First-principles data

compound & symmetry & system & observed & method & remark & formation energy [eV/atom] \\
\hline
HgIn4As4Te & R3m & - & - & MACE-MPA-0+D3(BJ) (machine-learned potential) & - & -0.15 \\
Ga₄AlBP₆ & P3m1 & - & - & PET-OMat-S (machine-learned potential) & - & -0.32 \\
tristrontium diarsenide & R3̄c & - & Sr3As2 (phase not stated): formation enthalpy = -147.3 kcal/mol (298 K) & r2SCAN & - & -1.31 \\
Be₁₂Ti & I4/mmm & - & - & LDA & doubtful: it includes the strain energy of another functional's geometry & -0.14 \\
Sc₃CoIn & P6₃/mmc & - & - & PBEsol & - & -0.35 \\
NiCuSn₂ & P2₁/m & - & - & PET-OMat-S (machine-learned potential) & - & -0.08 \\
HfMnAg & I4mm & - & - & MACE-MPA-0 (machine-learned potential) & doubtful: it relaxed to a cell whose proportions differ from the given one's by over 8% & 0.07 \\
Sr₂AgCuS₂F₂ & P4̄m2 & - & - & PBEsol & - & -2.06 \\
Ti3HfNb2GeSi2 & Amm2 & - & - & LAK & doubtful: it includes the strain energy of another functional's geometry & -0.68 \\
Y₃ScGa₄ & Im3̄m & - & - & HSE06 & doubtful: it includes the strain energy of another functional's geometry & -0.63 \\
Mg2AgGaTe3Se & Cm & Cm order with 50% unlike pairs & - & AM05 & doubtful: it includes the strain energy of another functional's geometry & -0.54 \\
AlIrLi₂ & I4/mmm & - & - & RPA@r2SCAN & - & -0.30 \\